Relaxed structures from a DFT study of Ga on Si's site at the C core of the Frank partial of vacancy type in SiC (P63mc)

They can include metastable forms and reference structures, such as a clean host or a free molecule. Learned potentials proposed many of the starting structures, and made any amorphous part.

The defect in the dipole's cell (C360GaSi359, charge -1), relaxed in r2SCAN:
720
Lattice="15.9459 -19.0004 0.0069 16.0182 19.0004 0.1043 0 0 12.3107" pbc="T T T"
Si 19.472 -8.434 0.048
C 21.249 -8.991 0.051
C 14.196 -6.489 0.051
C 19.479 -6.545 0.072
Si 15.981 -5.93 0.069
Si 21.235 -5.866 0.074
C 16.031 -4.06 0.106
C 21.252 -3.999 0.095
C 10.71 -3.709 0.068
Si 17.794 -3.437 0.111
Si 12.55 -3.338 0.105
Si 21.25 3.99 0.148
C 10.694 5.606 0.117
Si 7.131 5.757 0.055
C 16.013 5.93 0.125
C 21.278 5.852 0.107
Si 12.455 6.371 0.121
Si 17.771 6.571 0.116
C 7.122 7.673 0.075
C 12.471 8.254 0.098
C 17.77 8.464 0.091
Si 10.661 8.684 0.086
Si 15.991 9.077 0.091
C 10.665 10.568 0.067
C 17.874 -1.565 0.152
C 12.696 -1.516 0.188
Si 10.983 -0.874 0.237
Si 16.133 -0.935 0.163
Si 21.358 -0.914 0.152
C 16.13 0.93 0.196
Si 14.391 1.55 0.21
Si 19.541 1.551 0.225
C 9.051 2.851 0.209
C 14.298 3.41 0.164
C 19.495 3.422 0.158
Si 10.733 3.739 0.169
Si 16.033 4.056 0.154
C 11.063 0.904 0.297
C 21.278 0.916 0.306
Si 9.241 1.034 0.409
Si 6.363 0.235 1.219
C 4.491 -0.358 1.343
C 25.256 0.461 1.345
C 7.998 -3.317 1.406
C 2.625 -2.902 1.442
Si 4.456 -2.303 1.415
Si 0.785 0.323 1.423
C 16.774 -16.755 1.469
C 18.618 -14.203 1.517
C 13.232 -14.038 1.499
Si 15.032 -13.489 1.511
Si 20.414 -13.527 1.538
C 15.041 -11.571 1.541
C 9.731 -11.098 1.518
Si 13.287 -10.822 1.535
C 7.945 -8.385 1.501
Si 11.514 -8.146 1.538
C 6.164 -5.673 1.476
Si 7.97 -5.22 1.461
Si 24.227 -1.104 1.538
C 30.887 -0.307 1.536
Si 27.183 0.531 1.477
C 6.351 2.28 1.474
Si 2.659 2.873 1.466
C 20.401 -11.591 1.572
Si 18.61 -11 1.56
C 18.597 -9.097 1.58
C 13.265 -8.931 1.554
C 23.926 -8.741 1.602
Si 16.83 -8.458 1.577
Si 22.118 -8.306 1.595
C 16.843 -6.568 1.604
C 22.116 -6.436 1.61
C 11.519 -6.265 1.557
Si 18.609 -5.937 1.614
Si 13.339 -5.832 1.593
Si 23.865 -5.712 1.6
C 18.646 -4.064 1.643
C 13.399 -3.985 1.64
C 23.842 -3.89 1.597
Si 20.395 -3.405 1.642
Si 9.817 -3.01 1.612
Si 25.496 -2.977 1.592
C 29.106 -2.934 1.565
C 27.363 2.521 1.561
Si 29.185 3.026 1.573
Si 8.055 3.307 1.639
Si 23.878 3.801 1.577
C 8.03 5.225 1.618
C 23.933 5.647 1.588
Si 25.754 6.005 1.6
Si 9.777 6.096 1.644
Si 20.416 6.509 1.644
C 9.797 7.985 1.628
Si 7.981 8.378 1.606
C 15.125 8.423 1.635
C 20.419 8.392 1.622
Si 23.995 8.726 1.608
Si 13.329 8.939 1.631
Si 18.656 9.078 1.625
C 13.32 10.841 1.608
C 18.642 10.976 1.606
Si 11.511 11.298 1.602
Si 22.202 11.418 1.602
Si 16.857 11.633 1.603
C 11.496 13.215 1.589
C 16.84 13.555 1.582
Si 13.216 14.087 1.58
Si 18.638 14.175 1.575
Si 14.968 16.754 1.553
Si 15.182 -3.418 1.651
C 15.28 -1.555 1.7
C 20.491 -1.544 1.684
Si 13.551 -0.915 1.725
Si 18.732 -0.937 1.695
Si 16.96 1.562 1.734
C 11.698 3.323 1.716
C 16.899 3.439 1.697
C 22.094 3.36 1.691
Si 13.417 3.989 1.702
Si 18.643 4.056 1.692
C 13.377 5.842 1.665
C 18.643 5.932 1.659
Si 15.126 6.536 1.66
C 9.954 -1.184 1.809
C 13.576 0.925 1.761
C 18.699 0.928 1.754
Si 11.834 1.508 1.81
Si 22.168 1.514 1.884
C 8.769 -0.07 2.05
C 7.283 -0.56 2.612
Si 24.478 1.276 2.831
Si 7.181 -2.505 2.899
Si 3.567 0.306 2.914
C 14.036 -16.692 3.003
Si 15.87 -16.099 3.012
C 15.912 -14.173 3.045
Si 12.382 -13.297 3.043
Si 8.847 -7.846 3.04
C 8.832 -5.949 3.018
Si 5.313 -4.944 3.006
C 5.345 -3.003 2.966
C 1.715 -0.325 2.952
C 28.055 -0.27 3.039
C 3.583 2.236 2.996
Si 5.409 2.904 3.018
Si 17.716 -13.558 3.059
C 17.716 -11.638 3.092
C 12.383 -11.384 3.07
Si 15.944 -10.971 3.086
Si 21.265 -10.888 3.119
Si 10.638 -10.567 3.06
C 15.935 -9.075 3.108
C 21.251 -8.996 3.128
C 10.6 -8.677 3.071
Si 14.178 -8.366 3.101
Si 19.473 -8.436 3.126
Si 24.799 -8.04 3.14
C 14.196 -6.489 3.129
C 19.48 -6.547 3.15
C 24.8 -6.167 3.138
Si 15.981 -5.93 3.147
Si 10.661 -5.57 3.096
Si 26.521 -5.269 3.134
C 10.71 -3.709 3.147
Si 22.989 -3.317 3.135
C 26.491 -3.338 3.128
Si 28.155 -2.334 3.099
C 23.155 -1.42 3.109
Si 29.957 0.355 3.071
C 24.697 3.094 3.095
Si 26.542 3.326 3.11
C 5.384 4.87 3.076
C 26.601 5.248 3.135
Si 7.121 5.747 3.14
Si 23.075 6.331 3.139
C 7.127 7.658 3.143
C 23.078 8.205 3.145
C 10.664 10.564 3.143
C 21.304 10.848 3.143
C 15.975 10.982 3.147
Si 14.174 11.551 3.142
Si 19.538 11.588 3.141
C 14.147 13.494 3.122
C 19.528 13.507 3.119
Si 15.928 14.188 3.117
C 15.9 16.117 3.095
Si 17.726 16.751 3.083
Si 21.235 -5.867 3.152
C 16.031 -4.06 3.184
C 21.252 -3.999 3.173
Si 17.794 -3.438 3.189
Si 12.548 -3.335 3.183
C 17.874 -1.565 3.23
Si 16.133 -0.935 3.241
Si 21.358 -0.914 3.229
C 8.991 2.869 3.215
C 14.304 3.41 3.245
C 19.496 3.422 3.235
Si 10.737 3.743 3.234
Si 21.25 3.991 3.225
Si 16.037 4.056 3.234
C 10.691 5.606 3.195
C 16.015 5.93 3.203
C 21.278 5.852 3.185
Si 12.458 6.372 3.197
Si 17.772 6.572 3.194
C 12.469 8.253 3.175
C 17.77 8.464 3.169
Si 10.659 8.68 3.163
Si 21.322 8.958 3.156
Si 15.992 9.078 3.169
C 12.693 -1.511 3.267
Si 10.98 -0.868 3.317
C 16.13 0.93 3.275
Si 14.393 1.551 3.289
Si 19.541 1.551 3.302
C 11.047 0.919 3.375
C 21.278 0.916 3.384
Si 9.224 1.029 3.479
Si 6.359 0.233 4.3
C 4.491 -0.357 4.421
C 25.256 0.461 4.422
C 16.779 -16.754 4.544
Si 7.97 -5.22 4.539
C 7.999 -3.317 4.484
C 2.626 -2.901 4.52
Si 4.457 -2.303 4.494
Si 0.787 0.324 4.5
Si 2.665 2.876 4.543
C 18.617 -14.202 4.595
C 13.232 -14.037 4.576
Si 15.032 -13.489 4.588
Si 20.41 -13.522 4.623
C 15.041 -11.57 4.619
C 9.731 -11.098 4.595
Si 18.609 -10.999 4.638
Si 13.286 -10.822 4.613
C 13.265 -8.931 4.632
C 7.945 -8.386 4.578
Si 11.514 -8.146 4.616
C 11.52 -6.266 4.635
C 6.164 -5.673 4.553
C 29.107 -2.933 4.643
Si 24.227 -1.104 4.616
C 30.888 -0.307 4.613
Si 27.183 0.532 4.555
C 6.347 2.284 4.553
C 27.362 2.522 4.639
Si 14.97 16.755 4.63
C 20.401 -11.589 4.65
C 18.598 -9.097 4.658
C 23.925 -8.745 4.678
Si 16.83 -8.458 4.654
Si 22.118 -8.307 4.673
C 16.844 -6.568 4.682
C 22.117 -6.437 4.688
Si 18.609 -5.938 4.692
Si 13.339 -5.831 4.67
Si 23.865 -5.711 4.678
C 18.646 -4.064 4.721
C 13.398 -3.983 4.718
C 23.842 -3.89 4.675
Si 15.182 -3.417 4.729
Si 20.395 -3.405 4.72
Si 9.817 -3.008 4.689
Si 25.496 -2.977 4.669
Si 29.184 3.026 4.651
Si 8.041 3.311 4.713
Si 23.878 3.801 4.655
C 8.028 5.224 4.695
C 23.933 5.648 4.666
C 13.375 5.841 4.742
C 18.644 5.932 4.737
Si 25.754 6.005 4.678
Si 9.777 6.095 4.724
Si 15.126 6.535 4.737
Si 20.416 6.51 4.721
C 9.797 7.983 4.706
Si 7.981 8.373 4.682
C 15.125 8.423 4.712
C 20.419 8.392 4.699
Si 23.995 8.726 4.686
Si 13.329 8.939 4.709
Si 18.656 9.078 4.703
C 13.32 10.841 4.685
C 18.642 10.977 4.684
Si 11.511 11.297 4.679
Si 22.202 11.419 4.679
Si 16.858 11.634 4.681
C 11.496 13.214 4.666
C 16.84 13.556 4.66
Si 13.216 14.087 4.658
Si 18.638 14.175 4.653
C 15.278 -1.554 4.778
C 20.491 -1.544 4.762
Si 13.549 -0.914 4.804
Si 18.732 -0.937 4.773
C 13.571 0.927 4.838
C 18.7 0.927 4.831
Si 16.962 1.562 4.812
C 11.686 3.323 4.786
C 16.903 3.439 4.776
C 22.094 3.36 4.769
Si 13.414 3.989 4.777
Si 18.645 4.056 4.77
C 9.951 -1.179 4.886
Si 11.828 1.508 4.89
Si 22.168 1.514 4.962
C 8.766 -0.066 5.128
C 7.283 -0.559 5.689
Si 24.478 1.276 5.909
C 5.345 -3.003 6.044
Si 7.181 -2.505 5.978
C 1.714 -0.326 6.029
Si 3.566 0.306 5.994
C 14.036 -16.692 6.079
Si 15.87 -16.099 6.088
C 15.912 -14.173 6.122
Si 17.715 -13.558 6.138
Si 12.382 -13.297 6.12
C 12.383 -11.384 6.147
Si 10.638 -10.568 6.137
C 10.6 -8.677 6.148
Si 8.847 -7.847 6.117
C 8.832 -5.949 6.096
Si 5.313 -4.944 6.084
C 28.055 -0.27 6.116
Si 29.957 0.355 6.148
C 3.582 2.236 6.074
Si 5.407 2.904 6.104
C 17.716 -11.638 6.169
Si 15.944 -10.971 6.164
Si 21.265 -10.888 6.199
C 15.935 -9.075 6.186
C 21.251 -8.996 6.207
Si 14.178 -8.366 6.178
Si 19.473 -8.436 6.204
Si 24.799 -8.04 6.217
C 14.196 -6.489 6.206
C 19.48 -6.547 6.227
C 24.8 -6.167 6.215
Si 15.981 -5.93 6.224
Si 21.235 -5.867 6.23
Si 10.661 -5.57 6.173
Si 26.521 -5.269 6.211
C 10.71 -3.709 6.224
Si 22.989 -3.317 6.213
C 26.491 -3.338 6.205
Si 28.155 -2.334 6.177
C 23.155 -1.42 6.187
C 24.697 3.094 6.172
Si 26.542 3.326 6.188
C 5.384 4.87 6.155
C 26.601 5.248 6.212
Si 7.121 5.748 6.223
Si 23.075 6.331 6.217
C 7.126 7.659 6.217
C 23.078 8.205 6.223
C 17.77 8.464 6.246
Si 10.659 8.68 6.243
Si 21.322 8.958 6.234
Si 15.992 9.078 6.246
C 10.664 10.564 6.22
C 21.304 10.848 6.221
C 15.975 10.982 6.224
Si 14.174 11.551 6.22
Si 19.538 11.588 6.219
C 14.147 13.494 6.2
C 19.528 13.507 6.196
Si 15.927 14.188 6.195
C 15.9 16.117 6.172
Si 17.726 16.751 6.161
C 16.031 -4.06 6.261
C 21.252 -3.999 6.25
Si 17.794 -3.438 6.266
Si 12.548 -3.334 6.261
C 17.874 -1.565 6.307
C 12.691 -1.51 6.345
Si 16.133 -0.935 6.318
Si 21.358 -0.914 6.307
C 8.988 2.87 6.263
C 14.303 3.41 6.319
C 19.496 3.422 6.314
Si 10.735 3.745 6.312
Si 21.25 3.991 6.304
Si 16.036 4.057 6.31
C 10.691 5.607 6.272
C 16.014 5.931 6.28
C 21.278 5.852 6.262
Si 12.458 6.373 6.276
Si 17.772 6.572 6.271
C 12.469 8.254 6.252
Si 10.978 -0.866 6.397
C 16.129 0.93 6.351
Si 14.392 1.551 6.366
Si 19.541 1.551 6.38
C 11.044 0.921 6.456
C 21.278 0.916 6.462
Si 9.22 1.032 6.562
Si 6.359 0.234 7.383
C 4.489 -0.359 7.5
C 25.256 0.461 7.5
C 16.772 -16.755 7.619
C 6.164 -5.674 7.631
Si 7.97 -5.22 7.617
C 7.998 -3.318 7.562
C 2.624 -2.902 7.598
Si 4.456 -2.304 7.573
Si 0.784 0.322 7.577
Si 27.183 0.531 7.632
C 6.348 2.28 7.629
Si 2.656 2.873 7.62
C 18.617 -14.203 7.673
C 13.232 -14.038 7.654
Si 15.032 -13.489 7.666
Si 20.414 -13.526 7.707
C 15.041 -11.571 7.697
C 20.401 -11.591 7.728
C 9.731 -11.098 7.673
Si 18.61 -11 7.716
Si 13.287 -10.822 7.691
C 18.597 -9.097 7.736
C 13.265 -8.931 7.71
Si 16.83 -8.458 7.732
C 7.945 -8.386 7.656
Si 11.514 -8.146 7.694
C 11.519 -6.265 7.712
Si 13.339 -5.831 7.747
Si 25.496 -2.977 7.747
C 29.106 -2.934 7.72
Si 24.227 -1.104 7.693
C 30.886 -0.308 7.69
C 27.363 2.521 7.716
Si 29.185 3.026 7.728
Si 23.878 3.801 7.733
C 23.933 5.647 7.744
C 11.495 13.215 7.743
C 16.84 13.555 7.737
Si 13.216 14.087 7.735
Si 18.637 14.175 7.731
Si 14.968 16.754 7.708
C 23.925 -8.741 7.753
Si 22.118 -8.306 7.751
C 16.843 -6.568 7.759
C 22.117 -6.436 7.765
Si 18.609 -5.937 7.769
Si 23.865 -5.712 7.755
C 18.646 -4.064 7.798
C 13.398 -3.984 7.795
C 23.842 -3.89 7.752
Si 15.181 -3.417 7.806
Si 20.395 -3.405 7.798
Si 9.817 -3.01 7.767
C 20.491 -1.544 7.839
Si 8.053 3.309 7.788
C 22.094 3.36 7.847
Si 18.643 4.056 7.848
C 8.03 5.227 7.77
C 13.377 5.843 7.818
C 18.643 5.932 7.814
Si 25.755 6.005 7.756
Si 9.777 6.097 7.805
Si 15.126 6.536 7.814
Si 20.416 6.509 7.799
C 9.797 7.986 7.784
Si 7.981 8.378 7.759
C 15.125 8.423 7.789
C 20.419 8.392 7.777
Si 23.995 8.726 7.763
Si 13.329 8.939 7.787
Si 18.656 9.078 7.781
C 13.32 10.841 7.762
C 18.642 10.976 7.761
Si 11.51 11.298 7.756
Si 22.202 11.418 7.757
Si 16.857 11.633 7.759
C 15.278 -1.554 7.855
Si 13.549 -0.914 7.883
Si 18.732 -0.937 7.85
C 13.573 0.927 7.914
C 18.699 0.928 7.909
Si 16.96 1.562 7.889
C 11.695 3.326 7.858
C 16.9 3.439 7.853
Si 13.415 3.99 7.851
C 9.95 -1.183 7.962
Si 11.83 1.512 7.969
Si 22.168 1.514 8.04
C 8.764 -0.075 8.209
C 7.278 -0.566 8.768
Si 24.478 1.275 8.986
C 5.342 -3.006 9.122
Si 7.178 -2.504 9.054
C 1.707 -0.33 9.106
Si 3.557 0.3 9.072
C 3.563 2.23 9.143
C 14.036 -16.693 9.158
Si 15.87 -16.1 9.166
C 15.912 -14.174 9.2
Si 17.716 -13.56 9.216
Si 12.382 -13.297 9.198
C 17.717 -11.639 9.247
C 12.383 -11.384 9.225
Si 15.944 -10.971 9.241
Si 10.638 -10.568 9.215
C 10.6 -8.677 9.226
Si 8.846 -7.846 9.195
C 8.832 -5.949 9.174
Si 5.312 -4.945 9.162
C 28.055 -0.27 9.193
Si 29.956 0.355 9.226
Si 5.393 2.881 9.184
C 5.39 4.861 9.237
C 15.897 16.115 9.25
Si 17.722 16.748 9.238
Si 21.266 -10.883 9.274
C 15.935 -9.075 9.263
C 21.249 -8.991 9.284
Si 14.178 -8.367 9.256
Si 19.472 -8.434 9.282
Si 24.798 -8.041 9.296
C 14.196 -6.489 9.283
C 19.479 -6.545 9.305
C 24.799 -6.168 9.293
Si 15.981 -5.93 9.302
Si 21.235 -5.866 9.308
Si 10.66 -5.57 9.251
Si 26.52 -5.27 9.289
C 16.031 -4.06 9.339
C 21.252 -3.999 9.328
C 10.709 -3.709 9.302
Si 17.794 -3.437 9.344
Si 12.548 -3.336 9.338
Si 22.989 -3.317 9.291
C 26.491 -3.338 9.283
Si 28.155 -2.335 9.254
C 23.155 -1.42 9.265
C 9.04 2.848 9.269
C 24.698 3.094 9.25
Si 26.543 3.326 9.266
C 26.601 5.248 9.29
C 10.694 5.608 9.349
Si 7.131 5.758 9.307
C 21.278 5.852 9.34
Si 23.075 6.331 9.295
Si 17.771 6.571 9.349
C 7.122 7.673 9.285
C 23.078 8.205 9.301
C 12.471 8.254 9.329
C 17.77 8.464 9.324
Si 10.661 8.684 9.321
Si 21.322 8.958 9.311
Si 15.991 9.077 9.324
C 10.665 10.567 9.296
C 21.304 10.847 9.298
C 15.974 10.981 9.302
Si 14.173 11.551 9.297
Si 19.538 11.587 9.296
C 14.145 13.493 9.277
C 19.526 13.506 9.274
Si 15.926 14.186 9.273
C 17.874 -1.564 9.384
C 12.692 -1.513 9.422
Si 16.133 -0.935 9.396
Si 21.358 -0.914 9.385
C 16.129 0.93 9.428
Si 14.391 1.551 9.443
C 14.298 3.41 9.398
C 19.495 3.422 9.391
Si 10.723 3.739 9.38
Si 21.25 3.991 9.381
Si 16.033 4.056 9.389
C 16.013 5.93 9.358
Si 12.455 6.371 9.352
Si 10.977 -0.868 9.474
C 11.055 0.911 9.531
C 21.278 0.916 9.539
Si 19.541 1.551 9.458
Si 9.229 1.049 9.621
Si 6.325 0.232 10.463
C 7.997 -3.317 10.639
Si 4.446 -2.311 10.649
C 4.47 -0.381 10.577
C 25.256 0.461 10.578
C 16.774 -16.756 10.699
C 13.232 -14.038 10.732
Si 15.032 -13.49 10.744
C 7.945 -8.386 10.734
C 6.164 -5.674 10.709
Si 7.969 -5.219 10.694
C 2.618 -2.91 10.676
Si 0.783 0.321 10.656
Si 27.183 0.531 10.71
C 6.244 2.189 10.697
Si 2.66 2.871 10.699
C 18.618 -14.204 10.75
Si 20.416 -13.526 10.778
C 15.041 -11.571 10.774
C 20.404 -11.589 10.805
C 9.731 -11.098 10.75
Si 18.612 -11 10.793
Si 13.287 -10.822 10.768
C 18.597 -9.097 10.813
C 13.265 -8.931 10.787
C 23.925 -8.744 10.833
Si 16.83 -8.458 10.81
Si 22.118 -8.306 10.828
Si 11.514 -8.146 10.771
C 16.843 -6.568 10.837
C 22.117 -6.435 10.843
C 11.519 -6.266 10.79
Si 18.608 -5.937 10.847
Si 13.339 -5.832 10.825
Si 23.864 -5.711 10.833
C 23.842 -3.89 10.83
Si 9.815 -3.006 10.844
Si 25.496 -2.977 10.825
C 29.106 -2.934 10.798
Si 24.227 -1.104 10.771
C 30.886 -0.308 10.768
C 27.363 2.521 10.794
Si 29.185 3.026 10.806
Si 23.878 3.801 10.811
C 8.047 5.332 10.847
C 23.933 5.647 10.821
Si 25.754 6.005 10.834
Si 7.983 8.37 10.838
Si 23.995 8.726 10.841
C 13.32 10.841 10.841
C 18.641 10.976 10.839
Si 11.51 11.298 10.834
Si 22.202 11.418 10.835
Si 16.856 11.632 10.837
C 11.495 13.215 10.822
C 16.838 13.553 10.815
Si 13.215 14.086 10.813
Si 18.634 14.171 10.808
Si 14.968 16.753 10.786
C 18.645 -4.063 10.876
C 13.399 -3.985 10.872
Si 15.182 -3.418 10.884
Si 20.395 -3.405 10.875
C 15.279 -1.554 10.932
C 20.491 -1.544 10.917
Si 18.731 -0.937 10.928
Ga 8.003 3.304 10.882
C 11.678 3.321 10.941
C 16.899 3.439 10.931
C 22.094 3.359 10.924
Si 13.404 3.988 10.931
Si 18.643 4.056 10.925
C 13.374 5.841 10.897
C 18.643 5.932 10.892
Si 9.774 6.11 10.879
Si 15.124 6.534 10.892
Si 20.416 6.509 10.877
C 9.806 7.997 10.861
C 15.125 8.422 10.868
C 20.419 8.391 10.855
Si 13.329 8.938 10.864
Si 18.655 9.078 10.858
C 9.947 -1.178 11.041
Si 13.55 -0.915 10.958
C 13.575 0.926 10.992
C 18.699 0.928 10.986
Si 11.83 1.507 11.044
Si 16.96 1.562 10.967
Si 22.168 1.514 11.117
C 8.763 -0.058 11.287
C 7.279 -0.557 11.845
Si 7.179 -2.502 12.131
Si 3.559 0.3 12.148
Si 24.478 1.275 12.064
C 14.036 -16.693 12.236
Si 15.871 -16.1 12.245
Si 5.312 -4.944 12.239
C 5.343 -3.005 12.199
C 1.708 -0.33 12.186
C 3.566 2.231 12.237
Si 5.401 2.879 12.241
C 15.912 -14.174 12.278
Si 17.716 -13.56 12.292
Si 12.382 -13.297 12.276
C 17.717 -11.639 12.324
C 12.383 -11.384 12.303
Si 15.944 -10.971 12.319
Si 10.638 -10.568 12.293
C 15.935 -9.075 12.341
C 10.6 -8.677 12.304
Si 14.179 -8.367 12.334
Si 8.846 -7.846 12.273
C 8.832 -5.949 12.251
Si 10.66 -5.57 12.328
Si 28.155 -2.335 12.332
C 23.155 -1.42 12.343
C 28.055 -0.27 12.272
Si 29.956 0.355 12.304
C 24.698 3.094 12.328
Si 26.543 3.326 12.344
C 5.39 4.861 12.304
C 15.898 16.115 12.328
Si 17.723 16.748 12.316
Si 21.266 -10.883 12.355
Si 24.798 -8.041 12.373
C 24.799 -6.168 12.371
Si 26.52 -5.27 12.367
Si 22.989 -3.317 12.369
C 26.491 -3.338 12.361
C 26.601 5.248 12.368
Si 23.075 6.331 12.372
C 23.078 8.205 12.378
Si 21.322 8.958 12.389
C 21.304 10.847 12.376
C 15.974 10.981 12.38
Si 14.173 11.551 12.375
Si 19.538 11.588 12.374
C 14.145 13.493 12.355
C 19.527 13.506 12.352
Si 15.926 14.186 12.35
